DFT results

1. Ba$_{2}$MgS$_{2}$I$_{2}$(100) surface (#139), 9.9 Å thick: TM (remark: doubtful: it includes the strain energy of another functional's geometry) γ$_{surf}$ 0.49 J m-2
2. Cs4RhO4 (I4/m), (100) surface, 8.6 Å film: GGA-PBEsol (remark: not the ground state) conduction band minimum below the vacuum level 1.54 eV
3. HfNiSi2 (P4/nmm), Pt substituting for Ni, 1 in 8: SG4 density of states N(E) averaged over approximately E$_{F}$ ± 0.4 eV 0.576 states/eV per atom
4. magnesium oxide (MgO), substitutional nickel on the magnesium site (Ni$_\text{Mg}$), 1 in every 27 substituted: optPBE-vdW substitution energy 4.33 eV